DFT results

CaHgSn(101̄2) surface [P6₃mc, #186] by r2SCAN → γ_surf 0.68 J/m²
Ni₇Pt₄Te(001) surface [P4/mmm, #123] by r2SCAN → γ_surf 0.97 J/m²
In₄SbAs₃(100) surface [Pmn2₁, #31] by r2SCAN+rVV10 → γ_surf 0.60 J/m²
Sr2Mg2Sb2Te [R-3m], (01-15) surface by r2SCAN+rVV10 → γ_surf 0.51 J/m²
Sr₅Bi₃(101̄2) surface [P6₃/mcm, #193] by r2SCAN+rVV10 → γ_surf 0.63 J/m²
LiAl₂TaW₂N₆(010) surface [Cmcm, #63] by r2SCAN → γ_surf 2.63 J/m²
Pb₂HfSnO₆(022̄1) surface [R3, #146] by r2SCAN → γ_surf 1.07 J/m²
Ni4PtB3 [I4/mcm], (112) surface, no spin by r2SCAN → γ_surf 1.56 J/m²
α-europium(II) metaborate(001) surface by r2SCAN → γ_surf 0.36 J/m²
calcium indate (CaIn₂O₄) [Fd3̄m, #227], (311) surface by r2SCAN → γ_surf 1.32 J/m²
Li5Zr6PtCu24 [P-4m2], (001) surface by PBEsol → γ_surf 1.55 J/m²
CsSc2ZrTe2 [P4/mmm], (001) surface, another cut by PBEsol → γ_surf 0.50 J/m²